{"formula": "Si (Fd-3m) with Te on 3.12% of the Si sites (1.5×10²¹ cm⁻³)", "case": "periodic array of neutral dopants, at the undoped r2SCAN lattice, no spin-orbit coupling", "xc": "LAK on r2SCAN geometries", "remark": "not checked against measurements", "Fermi energy measured from the bottom of the conduction band for rigid filling of the undoped host bands with as many electrons [eV]": 0.507, "rigid-band DOS at E_F of the host at the same n-type carrier concentration [per eV per cm³]": 1e+22}
{"formula": "a-SiO2 (4.1 OH/nm²)", "case": "methylsilane adsorbed, 1.45 nm² cell, gas at 10 Pa", "xc": "transition-state theory on ωB97M-V//r2SCAN+rVV10", "remark": "not checked against measurements; one patch of a glass that a learned potential made; the slab has a lower form", "log10 of the equilibrium fractional coverage by the intact molecule at 250 °C, ignoring reactions": -6.4}
{"formula": "forward reaction of the aqueous equilibrium H2O2 + [SiH(OH)(BH3)(SiH3)]⁻ ⇌ H2O + [Si(OH)2(BH3)(SiH3)]⁻", "case": "undissociated molecules at 1 mol/L in pure water, no explicit solvent", "xc": "LC-ωPBE-D3(BJ)/SMD//B3LYP-D4", "remark": "checked against only a few measurements", "Gibbs free energy of reaction at 25 °C [kJ/mol]": -432.8}
{"formula": "AlN (aluminum nitride)", "case": "substitutional Sb on the N site (Sb_N), in its lowest form at each charge", "xc": "HSE06 hybrid DFT", "remark": "not checked against measurements", "defect relaxation volume in charge state +2 at E_F = E_VBM [Å3]": 21.2, "Ω_rel for q = +2 with E_F at the conduction-band minimum [Å3]": 35.2, "slope of defect formation energy vs. (001) biaxial tensile strain, charge state +2, Fermi level at VBM [meV/%]": -278, "strain derivative of the defect formation energy for uniaxial stress along [100] (tensile strain positive), charge state +2, E_F at the VBM, minimum over defect orientations [meV/%]": -122, "strain coefficient of the formation energy (tension positive) for uniaxial loading along [100] with free lateral relaxation, most positive over orientations, charge +2, Fermi level at E_V [meV/%]": -52}
{"formula": "hydroxylated m-HfO2(-111) (2.3 terminal OH nm⁻², 2.3 bridging OH nm⁻²)", "case": "reaction O-H* + GaEt3 → O-GaEt2* + C2H6 (first ligand exchange), 1.31 nm² cell", "xc": "HSE06-D3(BJ)//r2SCAN+rVV10", "remark": "r2SCAN+rVV10 missed its lab check on barriers; a higher saddle may lie on the way; includes a rearrangement after desorption; other bonds change too", "ΔE‡_overall, largest rise from any state to a subsequent one, desorption step included [eV]": 0.81}
{"formula": "isolated Rb⁰–Te⁰ atom pair", "case": "lowest electronic state found, head-on collision, by centre-of-mass energy", "xc": "scalar-relativistic MP2", "remark": "not checked against measurements", "distance of closest approach r_0 at E = 1000 eV [Å]": 0.696, "distance of closest approach r_0 at E = 3000 eV [Å]": 0.4878}
{"formula": "the aqueous cleavage of the Si-Si bond of SiH2-SiH2 in the ring SiH2(SiH2)4 (a cluster model of amorphous silicon) by HF2⁻", "case": "3 further explicit waters, etchant at 1 mol/L, associative path", "xc": "ωB97M-V/C-PCM//B3LYP-D4", "remark": "this method missed its lab check", "free energy of the pre-reaction complex with respect to the isolated reactants at 25 °C [kJ/mol]": 30.8, "Gibbs free energy of the first transition state (Si-F bond formation and 2 H transfers) relative to the separated reactants at 25 °C [kJ/mol]": 71.7, "ΔG of the first intermediate (adduct) vs. separated reactants at 25 °C [kJ/mol]": 57.0, "free energy of intermediate 2, with the bond cleaved and a new group on the centre, relative to the isolated reactants at 25 °C [kJ/mol]": 75.2, "Gibbs energy ΔG of the post-reactive complex relative to the reactants at infinite separation (25 °C) [kJ/mol]": -67.1}
{"formula": "amorphous InZnO_x (In/Zn = 5/1)", "case": "O atom (neighbours In at 2.14 Å (which has 5 O), In at 2.18 Å (5 O), In at 2.28 Å (6 O), In at 2.33 Å (6 O); 2.43 Å from the defect) at interstitial H (charge -1; as H on metal; nearest metals In at 1.9 Å, In at 1.9 Å, In at 2.1 Å, In at 3.0 Å and In at 3.2 Å)", "xc": "r2SCAN meta-GGA", "remark": "not checked against measurements; a learned potential made the glass; usually not the lowest form at this charge; without the cell's charged background, about 0.2 eV higher per unit of positive charge; with the core hole its sign may differ", "initial-state chemical shift of the O 1s binding energy from its mean in the defect-free film [eV]": 0.31, "initial-state chemical shift of the O 1s XPS binding energy from the same atom's defect-free value [eV]": -0.31}
{"formula": "4H-SiC", "case": "manganese substitutional on carbon, substitutional site 2a, coordination number 4 with Si ligands, mean bond length at the site 1.89 Å", "xc": "r2SCAN meta-GGA", "r_min(Mn–C), charge state q = +2 [Å]": 2.07, "displacement of Mn from the lattice site in charge state +2 [Å]": 1.46, "r_min(Mn–Si), charge state q = +1 [Å]": 2.13, "displacement of Mn from the lattice site in charge state +1 [Å]": 1.04, "r_min(Mn–Si), charge state q = 0 [Å]": 2.07, "displacement of Mn from the lattice site in charge state 0 [Å]": 1.08}
{"formula": "H2O + Si(OH)3(OHfF3) reaction yielding Si(OH)4 + HfF3(OH) in water", "case": "undissociated molecules at 1 mol/L in pure water, no explicit solvent", "xc": "ωB97M-V/C-PCM//B3LYP-D4", "remark": "checked against only a few measurements", "Gibbs free energy of reaction at 25 °C [kJ/mol]": 3.8}
{"formula": "Fe(CH4N2S)(H2O)5³⁺ (aq)", "case": "octahedral, sextet, ligand bound by 1 S; ligand, in any protonation state: thiourea", "xc": "ωB97M-V/SMD//B3LYP-D4 with 12 explicit outer waters", "intrinsic atomic orbital charge summed over the explicit outer waters [e]": 0.90}
{"formula": "a-InGaZnO4 model prepared by cooling at 3 K/ps", "case": "O atom (bonded to 2 In, 1 Ga and 1 Zn at 1.90 to 2.31 Å), defect-free, quenched sample 5", "xc": "HSE06 on r2SCAN geometries", "remark": "such values missed their lab check; a learned potential made the glass; the sign means little, as η is near 1", "¹⁷O quadrupole coupling C_Q (eQV_zz/h) [MHz]": 3.21}
{"formula": "pristine (111) facet of Cu", "case": "ordered monolayer of the carboxylic acid C12H25NO2 (R-COOH → RCOO* + ½ H2, R = 11-aminoundecyl), 5.21 molecules per nm², 2 per cell", "xc": "r2SCAN+rVV10 on rev-vdW-DF2 geometries", "remark": "not checked against measurements", "reaction energy per molecule relative to the uncoated surface and gas-phase molecules (negative = favorable) [eV]": -1.77, "φ (uncoated substrate) [eV]": 4.95}
{"formula": "amorphous In-Ga oxide (In:Ga = 1:1)", "case": "O atom (of a hydroxyl; neighbours In at 2.13 Å (which has 6 O), In at 2.16 Å (5 O), Ga at 2.28 Å (6 O); H at 0.985 Å; 0.99 Å from the defect) at interstitial H (charge +1; as a hydroxyl; nearest metals In at 2.6 Å, Ga at 2.8 Å, In at 2.8 Å, Ga at 3.0 Å and Ga at 3.0 Å)", "xc": "LAK ΔSCF on r2SCAN geometries", "remark": "a learned potential made the glass; without the cell's charged background, about 0.2 eV higher per unit of positive charge", "O 1s core-level binding energy shift relative to the O average in the defect-free film [eV]": 1.55}
{"formula": "an O vacancy near the interface of amorphous HfO2 on monolayer WSe2", "case": "6.3 Å into the amorphous HfO2 from interface 2, at a site bonded to 3 Hf", "xc": "HISS", "remark": "one site in one model; a metastable level in HSE06; the glass itself may hold the carrier; the same calculation in HSE06 missed its lab check", "ε(+1/0) − E_VBM (monolayer WSe2) [eV]": 1.41}
{"formula": "Ir(111)-(2×2)-O (θ = 1/4, fcc sites)", "case": "C atom (bonded to H, 2 C and Ir; one of 7 alike) of intact adsorbed (1,3-cyclohexadiene)(methylcyclopentadienyl)iridium, coverage 0.98 per nm²", "xc": "RPBE ΔSCF on r2SCAN+rVV10 geometries", "remark": "not checked against measurements", "core-level C 1s binding-energy shift (relative to C bonded to H, 2 C and Ir in gaseous Ir(MeCp)(chd), 1.42, 1.43 and 2.27 Å from its heavy neighbours, after adding the adsorbate-free surface's work function) [eV]": 0.22}
{"formula": "dissociative electron attachment to gas-phase MoCl2Br2 yielding MoClBr2⁻ + Cl", "xc": "B2GP-PLYP-D3(BJ)//ωB97X-D3(BJ)", "remark": "not checked against measurements", "0 K thermochemical limit for the reaction [eV]": 1.03}
{"formula": "amorphous multicomponent oxide with In, Ga and Zn cations in a mole ratio of 2:1:1", "case": "O atom (neighbours Ga at 1.90 Å (which has 3 O), Zn at 2.02 Å (4 O), In at 2.21 Å (6 O), In at 2.22 Å (6 O); 2.51 Å from the defect) at an O vacancy (charge +1; the missing O was bonded to 1 In and 2 Ga; nearest metals Ga at 1.8 Å, In at 2.0 Å, Ga at 2.2 Å, Zn at 3.4 Å and In at 3.6 Å)", "xc": "HSE06 on r2SCAN geometries", "remark": "not checked against measurements; a learned potential made the glass; this form is never the stable one in HSE06", "Fermi contact coupling A_iso of ¹⁷O [MHz]": -45.8, "¹⁷O hyperfine principal value (smallest in magnitude) [MHz]": -37.9, "intermediate-magnitude ¹⁷O A-tensor principal component [MHz]": -38.2, "oxygen-17 principal hyperfine parameter A of largest magnitude [MHz]": -61.4}
{"formula": "dissociative electron attachment to gas-phase IrH2Cl yielding IrH2⁻ + Cl", "xc": "r2SCAN-D4//ωB97X-D3(BJ)", "remark": "not checked against measurements; a ground state's spin is unsure", "0 K thermochemical limit for the reaction [eV]": 2.63}
{"formula": "hydrogenated amorphous silicon carbonitride (SiCN:H) with 21% H (modelled as Si46N32C26H28)", "case": "reaction Si-N + HF → Si-F + H-N of one molecule with one Si-N bond, at one 1.77 Å bond picked for a low transition state, with the attacked Si bonded to 1 H and 3 N, and the leaving N to 3 Si at angles of 113° and 116° to the bond, in the product", "xc": "r2SCAN+rVV10", "remark": "the glass is a bond-switching model", "Bader charge on Si at the site of attack [e]": 3.04, "Bader charge of the leaving nitrogen [e]": -1.95, "Bader charge on the F atom of the molecule [e]": -0.88, "transferred-H Bader charge [e]": 0.42}
{"formula": "aqueous conversion of [NiCl3(OH)(H2O)]²⁻ (distorted trigonal bipyramidal, triplet) to [NiCl3(OH)]²⁻ (tetrahedral, triplet)", "case": "balanced by liquid water", "xc": "LC-ωPBE-D3(BJ)/SMD//B3LYP-D4 with no outer waters", "remark": "not checked against measurements; a species may have a lower form", "ΔG° at 25 °C [kJ/mol]": -19.9}
{"formula": "CuAl2", "sg": "I4/mcm", "case": "slip by 1/2[1-11] on (011), between atomic planes 1.19 Å apart", "xc": "r2SCAN meta-GGA", "slip vector magnitude [Å]": 4.875}
{"formula": "GaN (gallium nitride)", "case": "defect pair of substitutional B on the Ga site and interstitial N (B_Ga–N_i), charge +1, spin 1, about Cs symmetry, nucleus: Ga with 4 N at 1.90 to 1.96 Å, 2.74 Å from the atom with the most spin, mean of 2 alike", "xc": "r2SCAN on HSE06 geometries", "⁶⁹Ga quadrupole coupling constant [MHz]": 42.6, "∫(ρ↑ − ρ↓) dV over the atom's Voronoi cell [electrons]": 0.033}
{"formula": "reaction Mo(CH2CHCH2)Cp(CO)2* → Mo(CH2CHCH)Cp(CO)2* + H* on Mo(110) precovered with 2.9 CH2CHCH2 per nm²", "case": "1.75 nm² cell", "xc": "harmonic transition-state theory on rev-vdW-DF2", "remark": "this method missed its lab check on clean surfaces' barriers; the layer rearranges into a higher form than its reference, and a lower one may exist; the search may have missed a lower arrangement of the layer; only an estimate, as no saddle converged; may be too fast, as any rise to the separated fragments isn't counted", "common logarithm of the reaction probability per surface collision from the gas phase at 300 °C, layer blocking not included": 0.0}
{"formula": "decomposition SiH2I2* → SiH2I* + I* over Ni-terminated δ-Ni2Si(100), indexed with b < a < c", "xc": "harmonic transition-state theory on r2SCAN+rVV10//rev-vdW-DF2", "remark": "the same calculation in rev-vdW-DF2 missed its lab check on barriers; an adsorbate has partly split; it probably has a faster way to split", "log₁₀ of the forward rate constant k_f (s⁻¹) at 200 °C": 8.8, "log₁₀ of the forward rate constant k_f (s⁻¹) at 300 °C": 9.4, "log₁₀ of the forward rate constant k_f (s⁻¹) at 400 °C": 9.9}
{"formula": "gas-phase dissociation Ge(OH)(dmamp)⁺ → Ge(OH)⁺ + dmamp", "case": "dmamp: 1-dimethylamino-2-methyl-2-propoxo", "xc": "ωB97M-V//ωB97X-D3(BJ)", "remark": "not checked against measurements", "reaction energy for dissociation at 0 K [eV]": 3.69}
{"formula": "cubic aluminum phosphide", "case": "H interstitial (H_i), charge +1, no free-carrier scattering, 1e20 defects/cm³", "xc": "HSE06 (partly with r2SCAN force constants) + T-matrix and Boltzmann transport", "remark": "the same calculation in r2SCAN missed its lab check on dopants that give free carriers; the defect's scattering is probably a little low; rough, as an atom is too loosely held to be harmonic", "mean phonon-defect scattering rate at 1 THz (force-constant perturbation only) [ns⁻¹]": 1.1, "mean phonon-defect scattering rate at 1.5 THz (force-constant perturbation only) [ns⁻¹]": 12, "mean phonon-defect scattering rate at 2 THz (force-constant perturbation only) [ns⁻¹]": 140, "mean phonon-defect scattering rate at 3 THz (force-constant perturbation only) [ns⁻¹]": 96, "mean phonon-defect scattering rate at 4 THz (force-constant perturbation only) [ns⁻¹]": 73, "mean phonon-defect scattering rate at 6 THz (force-constant perturbation only) [ns⁻¹]": 49}
{"formula": "CH2CHCHCO adsorbed on Rh(111)", "xc": "detailed balance with unit sticking on rev-vdW-DF2", "remark": "this method missed its lab check on binding energies", "log10 k_des (s⁻¹) at 200 °C": -12.0, "log10 k_des (s⁻¹) at 300 °C": -6.5, "log10 k_des (s⁻¹) at 400 °C": -2.7}
{"formula": "the gas-phase reaction GeMe3(hfac) → GeMe3 + hfac", "case": "hfac: hexafluoroacetylacetonato", "xc": "ωB97M-V//PBE0-D3(BJ)", "remark": "not checked against measurements", "bond dissociation energy at 298 K (as an enthalpy) [kJ/mol]": 370.3, "ΔG (298 K, 1 bar) [kJ/mol]": 311, "ΔG (500 K, 1 bar) [kJ/mol]": 268, "ΔG (700 K, 1 bar) [kJ/mol]": 226}
{"formula": "Mg substitutional at the Ga site of freestanding single-layer GaS", "xc": "HSE06 hybrid DFT", "remark": "such sites, shapes and spins missed their lab check", "N_↑ − N_↓ (q = +1) [μB]": 0.0, "separation between the Mg atom and its closest neighbour, S, for q = +1 [Å]": 2.33, "Bader charge of the Mg atom in charge state +1 [e]": 1.65, "N_↑ − N_↓ (q = 0) [μB]": 1, "separation between the Mg atom and its closest neighbour, S, for q = 0 [Å]": 2.38, "Bader charge of the Mg atom in charge state 0 [e]": 1.61}
{"formula": "perovskite SrTiO3 with 1 Zr for Ti in 4 formula units", "case": "(001) film at +3% biaxial strain, space group P1, pseudocubic axes a ≤ b, single domain at 0 K and fixed strain", "xc": "r2SCAN+rVV10 with PBEsol's Born charges and ε∞", "remark": "this method missed its lab check; for one orientation of the dopants; the cell is polar, so this may be a frozen ferroelectric's response; its symmetry isn't settled; omits the quantum motion that keeps real SrTiO3 non-polar", "out-of-plane ε_r between E = −1 and +1 MV/cm": 112, "induced out-of-plane polarisation at a field of 1 MV/cm, in the stiffer sense [μC/cm2]": 8.54, "stored energy density U (E = 1 MV/cm, out of plane, stiffer polarity) [J/cm³]": 3.25}
{"formula": "B4C (boron carbide)", "sg": "Cm", "case": "Si interstitial (Si_i)", "xc": "r2SCAN meta-GGA", "remark": "the spin is unsure; a lower state may be missing", "number of unpaired electrons (q = +4)": 0.0, "number of unpaired electrons (q = +2)": 0.0, "number of unpaired electrons (q = -1)": 1, "Si site-projected magnetic moment inside the PAW augmentation sphere, defect charge -1 [μB]": -0.01}